{"compound": "6-atom Rh cluster on the β-Si3N4(10-10) surface with NH2 and NH groups at 4.5 and 4.5 per nm², respectively", "system": "lowest form found, unreacted with the surface", "method": "r2SCAN+rVV10", "remark": "this method missed its lab check; an atom lies within the surface; may include a change of the surface itself", "ΔE for detaching one adatom to infinite separation on the surface [eV]": 2.10}
{"compound": "pristine (101) facet of anatase TiO2", "system": "ligand transfer O* + Hacac → O-H* + acac*, which hands acac to a top Ti atom (originally bonded to 5 O), 1.55 nm² cell", "method": "r2SCAN+rVV10", "ΔZPE of activation from the adsorbed state [eV]": -0.14, "zero-point correction to the apparent activation barrier, measured from the separated reactants [eV]": -0.13, "ΔZPE of adsorption before reaction [eV]": 0, "ΔZPE of reaction (separated reactants → product) [eV]": -0.02}
{"compound": "amorphous oxide with a metal composition of In:Ga:Zn = 5:1:6", "system": "H atom (neighbours Zn at 1.71 Å (which has 4 O); nearest O at 2.17 and 2.43 Å) with the most spin in its sphere at an O vacancy holding two H (charge +1; as two H on metals; the missing O was bonded to 2 In and 1 Ga; nearest metals Ga at 1.7 Å, In at 2.1 Å, Zn at 3.1 Å, In at 3.3 Å and Zn at 3.3 Å)", "method": "HSE06 on r2SCAN geometries", "remark": "a learned potential made the glass; the structure isn't a minimum in HSE06; this form is never the stable one in HSE06", "spin-up minus spin-down s-electron count in the atomic PAW sphere [electrons]": 0.254}
{"compound": "RuAl", "space_group": "Pm-3m", "system": "suspended (100)-oriented film, 1.04 nm in thickness,, 7 atomic layers, both faces Al-terminated, with 5.6 N atoms/nm² adsorbed in an ordered layer on the top face", "method": "r²SCAN", "density of states at the Fermi energy per conductor atom [states/(eV atom)]": 0.248}
{"compound": "InAs", "space_group": "P63mc", "system": "slip by 1/3[1-100] on (0001), in the glide set", "method": "HSE06 on r2SCAN geometries", "remark": "not checked against measurements; the cell has little or no gap", "unstable stacking energy, atoms relaxed only perpendicular to the fault plane [mJ/m²]": 1043, "generalised stacking fault energy at complete slip, with relaxation restricted to the normal direction [mJ/m²]": -12.6}
{"compound": "gaseous SF2Br", "system": "name: bromodifluorosulfur", "method": "binary-encounter-Bethe (BEB) theory on Hartree-Fock orbitals with an ωB97M-V threshold", "remark": "not checked against measurements", "rate coefficient for ionization by electron impact (Maxwell–Boltzmann distribution, k_BT_e = 2 eV) [m³/s]": 9.9e-17, "rate coefficient for ionization by electron impact (Maxwell–Boltzmann distribution, k_BT_e = 3 eV) [m³/s]": 9.9e-16, "rate coefficient for ionization by electron impact (Maxwell–Boltzmann distribution, k_BT_e = 5 eV) [m³/s]": 7.6e-15, "rate coefficient for ionization by electron impact (Maxwell–Boltzmann distribution, k_BT_e = 10 eV) [m³/s]": 4.6e-14}
{"compound": "(111) surface of iridium with 25% of its fcc hollows occupied by oxygen in a 2×2 superstructure", "system": "O atom (bonded to C; one of 4 alike) of intact adsorbed Mo(CO)6, coverage 0.98 per nm²", "method": "r2SCAN on r2SCAN+rVV10 geometries", "remark": "partly dissociated, with a bond stretched by over 18%; at best metastable, as a reacted form is lower; a bond of the surface opens", "Bader atomic charge q(O) in the electronic ground state [e]": -1.13, "net Bader charge of the core-ionized oxygen atom, core-hole charge included [e]": -0.72, "adsorbate Bader electron gain in the core-hole state (overstates charge transfer)": 0.80, "difference between the highest and lowest initial-state O 1s shifts of like atoms [eV]": 0.39}
{"compound": "reaction Rh(CH3CH(CH2)CH3)F2* → Rh(CH3CH(CH2)CH3)F* + F* on Al/Rh-terminated RhAl(110)", "method": "harmonic transition-state theory on rev-vdW-DF2", "remark": "this method missed its lab check on barriers; further bonds break past the saddle", "base-10 logarithm of the forward reaction rate constant in s⁻¹ at 200 °C": 7.5, "base-10 logarithm of the forward reaction rate constant in s⁻¹ at 300 °C": 8.5, "base-10 logarithm of the forward reaction rate constant in s⁻¹ at 400 °C": 9.2, "log10 of the reverse rate constant in s⁻¹ at 300 °C, per site at unit coverages": 5.5}
{"compound": "Si", "system": "defect pair of substitutional carbon and a fluorine interstitial defect (C_Si–F_i), charge 0, spin 1/2, about Cs symmetry, nucleus: Si with 1 F at 1.75 Å and 3 Si at 2.33 Å, 3.54 Å from the atom with the most spin", "method": "PBEsol on HSE06 geometries", "remark": "this charge is never the stable one; probably depends on the cell's size", "N↑ − N↓ in the atom's Voronoi cell [electrons]": 0.009}
{"compound": "(B + F)-doped rutile TiO2 (8-f.u. cell, 1 Ti replaced with B, 1 O replaced with F)", "system": "lowest arrangement found, stress-free, space group P1, the ideal rutile cell's axes a ≤ b", "method": "PBEsol on r2SCAN+rVV10 geometries", "remark": "this method missed its lab check", "aa component of the electronic dielectric tensor": 6.16, "optical dielectric constant along the b axis": 6.10, "ε_∞ along c": 7.28}
{"compound": "vacuum-separated Hf0.5Zr0.5O2 (100) slab containing 6 cation layers and constructed from the monoclinic structure (space group P21/c)", "system": "Hf and Zr in alternate planes, with 1 HF taken up on each face per 27 Å² cell", "method": "r2SCAN+rVV10", "remark": "not checked against measurements", "average bond distance of surface fluorine coordinated by 1 cation [angstrom]": 1.96, "average Bader charge q(F) at surface sites with 1 nearest-neighbour cation [e]": -0.73, "average bond length of 2-fold coordinated surface O [angstrom]": 1.96, "average net atomic charge (Bader) of surface oxygen with 2 cation neighbors [e]": -1.20, "average bond length of 4-fold coordinated surface O [angstrom]": 2.22, "average net atomic charge (Bader) of surface oxygen with 4 cation neighbors [e]": -1.37}
{"compound": "clean Cu(110) surface after uptake of 2.8 Br atoms/nm²", "system": "removal of one surface atom as CuBr2(g), 0.72 nm² cell", "method": "r2SCAN+rVV10", "remark": "not checked against measurements; an upper bound", "ΔE_removal at the most favorable site found, with any ligands drawn from the surface [eV]": 5.16}